PET-MAD-S 1.6 (machine-learned potential) predicts that trigonal Al<sub>5</sub>In<sub>3</sub>Sb<sub>8</sub> in #156 has a heat of formation of -0.23 eV per atom.

GGA-PBEsol predicts that a two-dimensional crystal of BrCrO (in-plane strain: -3%, biaxial) has a directionally averaged hole effective mass (harmonic mean) of 0.516 m_0, a largest atomic spin magnetic moment of 2.331 μB, an energy relative to the unstrained structure of 22.44 meV per atom and an average in-plane stress (tensile positive) of -6.119 N/m.

GGA-PBEsol gives a two-dimensional crystal of MoNbS<sub>3</sub>Se (+0.75% uniaxial strain along the shortest lattice vector) a theoretical energy band gap of 0.00 eV.

SevenNet-l3i5 (machine-learned potential) predicts that tetragonal HfO<sub>10</sub>Zr<sub>4</sub> in #87 has a heat of formation of -3.31 eV per atom.

HSE06@PBE predicts that monoclinic GaK<sub>3</sub>Se<sub>3</sub> in #14 ((010) plane strained biaxially by -4.5%) has a theoretical lowest direct bandgap of 3.110 eV.

SevenNet-l3i5 (machine-learned potential) predicts that orthorhombic Ba<sub>3</sub>O<sub>9</sub>SnTi<sub>2</sub> in #35 (uniaxial strain ∥ [010]: -1.2%) has a volume per atom of 13.8 Å^3/atom.

GGA-PBE gives monoclinic As<sub>4</sub>Co<sub>4</sub>Cu<sub>4</sub>LaY in #6 (remark: doubtful: it includes the strain energy of another functional's geometry) a heat of formation of -0.37 eV per atom.

PBE0@PBE predicts that rock-salt SrSe in Fm-3m has a theoretical energy band gap of 3.78 eV. When SrSe (Fm-3m) is measured, the optical gap is 3.73 eV (NaCl type, 300 K, absorption edge).

GGA-PBEsol predicts that tetragonal Al<sub>4</sub>Sr in #139 ((100) plane strained biaxially by +1.6%) (remark: without LO-TO splitting) has an ω<sub>max</sub>(Γ) of 354 cm-1.

r2SCAN+D4 predicts that WZ InP (uniaxially strained by +2% along [0001], zero transverse strain) (remark: doubtful) has an average electronic part of the relative permittivity of 9.492. When unstrained InP (F-43m) is measured, the electronic permittivity is 9.6 (300 K).

HSE gives trigonal Hg<sub>3</sub>Pb<sub>3</sub>Se<sub>2</sub>Te<sub>4</sub> in #156 a theoretical lowest direct bandgap of 0.880 eV.

rVV10 gives WReS3Te in P21/m a heat of formation of -0.44 eV per atom.

Stillinger-Weber (force field) gives trigonal SeTeZn<sub>2</sub> in #156 a C44 of 23.95 GPa, a ν<sub>H</sub> of 0.320, a speed of sound (longitudinal, polycrystalline) of 4.558 km/s, a polycrystalline transverse sound velocity of 2.343 km/s and a Debye temperature (elastic) of 265.1 K.

GGA-PBEsol predicts that orthorhombic O<sub>2</sub>SeSnTi in #25 (pressure: 5 GPa) has a length of lattice vector a of 3.855 Å, a cell parameter along the b axis of 4.937 Å, a lattice parameter c of 4.033 Å, a ρ of 6.004 g cm⁻³, a mean nearest-neighbor separation of 2.157 Å and a shortest center-to-vertex distance in the Se coordination polyhedron of 2.530 Å.

GGA-PBEsol gives rhombohedral Cu<sub>3</sub>FeZr<sub>2</sub> in #166 (remark: doubtful) a ρ of 8.399 g cm⁻³, a mean nearest-neighbor separation of 2.583 Å, a length of lattice vector a of 4.867 Å, a lattice parameter c of 12.40 Å and an average Cu-site bond length (12 nearest neighbors) of 2.681 Å.

r2SCAN+rVV10 predicts that Cr2OSI2 in Pmm2 has a longest Cr bond length in the first coordination shell of 2.323 Å.